CuLaOS [P4/nmm] (using the LaCuOSe cell parameters) was studied in r2SCAN, where its lowest optical phonon at the zone centre (negative if imaginary) equals 41.14 cm⁻¹, its mean electronic relative permittivity equals 6.553 and its long-wavelength refractive index (mean over directions) equals 2.560.
Sr2AsCl [R-3m] was studied in SevenNet-l3i5 (machine-learned potential), where its lowest optical phonon at the zone centre (negative if imaginary) equals 69.19 cm⁻¹.